TaV (R-3m, no. 166); MACE-MPA-0 (machine-learned potential); atomic volume 16.4 Å³ per atom
Al2Ga3InN6 (Pm, no. 6), +1% [010] uniaxial strain; r²SCAN; average electron effective mass 0.20 m₀
ordered AlP0.25As0.75 (Pmm2, no. 25); LAK; isotropic aggregate V_S 3.889 km s⁻¹; θ_D from the mean sound velocity 452.5 K
CuLi2KO2 (I4mm, no. 107); PBEsol; cell parameter a 3.835 Å; cell parameter along the c axis 10.58 Å; ρ_calc 3.171 g/cm³; mean NN distance 1.999 Å
ordered LiTa0.5Nb0.5O3 (R3, no. 146), -1.5% [0001] uniaxial strain; PET-MAD-S 1.6 (machine-learned potential); ΔE vs. the undeformed cell 1.547 meV/atom; stress along the uniaxial loading direction (positive for tension) -3.103 GPa
ordered AgTa0.5Nb0.5O3 (R-3, no. 148); LDA; directionally averaged hole effective mass (harmonic mean) 1.689 m₀
MoNbS4 (P-6m2, no. 187), +4.5% isotropic strain within the (0001) plane; PBE+D3(BJ); atomic volume 19.4 Å³ per atom
ordered Sn1.5Si0.5C3 (R3m, no. 160); rSCAN (remark: doubtful: it includes the strain energy of another functional's geometry); enthalpy of formation 1.44 eV atom⁻¹
SnCdCu2O4 (P-3m1, no. 164), +1.5% isotropic strain within the (0001) plane; PET-OMat-S (machine-learned potential); atomic volume 15.4 Å³ per atom
η2-CuAl, P-1 before relaxation; PBE+D3 (remark: doubtful: it includes the strain energy of another functional's geometry); enthalpy of formation -0.22 eV atom⁻¹; vs measured: formation enthalpy = -39.9 kJ/mol (η2)
AgAu2Sb (P-6m2, no. 187); r²SCAN; density of states N(E) averaged over approximately E_F ± 0.2 eV 0.427 states/eV per atom; Fermi velocity averaged over the Fermi surface 8.666 10⁵ m/s
LaH2F (P6/mmm, no. 191), -1% [11-20] uniaxial strain; PBEsol; atomic volume 17.0 Å³ per atom